First-principles data

solid YF3 (Pnma), etch reaction YF3(s) + Hhfac(g) → YF2(hfac)(g) + HF(g) by RPBE//r²SCAN+rVV10 (remark: only r2SCAN+rVV10 has a lab check's verdict) → overall energy of reaction per atom etched 2.02 eV
α-AlF3(01-12) with an added AlF3 monomer, reaction Al* + 3 F* + Zn(C2H5)2(g) → AlF2(C2H5)(g) + ZnF(C2H5)(g) at the added Al atom (originally bonded to 5 F), 1.92 nm² cell by rev-vdW-DF2//r²SCAN+rVV10 (remark: r2SCAN+rVV10 missed its lab check on which materials etch) → overall energy of reaction per atom etched 3.34 eV
(001) surface of SnF4, reaction Sn* + 4 F* + Al(CH3)3(g) → Sn vacancy + SnF3(CH3)(g) + AlF(CH3)2(g) at a top Sn atom (originally bonded to 6 F), 1.65 nm² cell by HSE06-D3(BJ)//r²SCAN+rVV10 (remark: r2SCAN+rVV10 missed its lab check on which materials etch) → overall energy of reaction per atom etched 2.16 eV
β-ZrF4(100) with one added ZrF4 unit, reaction Zr* + 4 F* + HNMe2(g) → ZrF3(NMe2)(g) + HF(g) at the added Zr atom (originally bonded to 6 F), 1.54 nm² cell by ωB97M-V//r²SCAN+rVV10 (remark: r2SCAN+rVV10 missed its lab check on which materials etch) → overall energy of reaction per atom etched 3.19 eV
solid CoCl2 (R-3m), etch reaction CoCl2(s) + 2 NH3(g) → CoCl2(NH3)2(g) by ωB97M-V//r²SCAN+rVV10 (remark: only r2SCAN+rVV10 has a lab check's verdict; another spin state is close in energy) → overall energy of reaction per atom etched 0.10 eV
β-ZrF4(100), reaction Zr* + 4 F* + 3 SiI4(g) → Zr vacancy + ZrFI3(g) + 3 SiFI3(g) at a top Zr atom (originally bonded to 6 F), 1.54 nm² cell by HSE06-D3(BJ)//r²SCAN+rVV10 (remark: r2SCAN+rVV10 missed its lab check on which materials etch) → overall energy of reaction per atom etched 2.59 eV
amorphous Al2O3 with 7.2 F per nm², reaction Al* + 3 F* + 2 CO(g) → Al vacancy + AlF3(CO)2(g) at a top Al atom (originally bonded to 2 O and 2 F), 1.11 nm² cell by ωB97M-V//r²SCAN+rVV10 (remark: not checked against measurements; one patch of a glass that a learned potential made; the surface is metastable, as it has a lower form) → overall energy of reaction per atom etched 2.19 eV
δ-ZnCl2 cut to expose its (100) plane, reaction Zn* + 2 Cl* + 2 CH3CN(g) → Zn vacancy + ZnCl2(CH3CN)2(g) at a top Zn atom (originally bonded to 4 Cl), 1.82 nm² cell by HSE06-D3(BJ)//r²SCAN+rVV10 (remark: not checked against measurements) → overall energy of reaction per atom etched 1.49 eV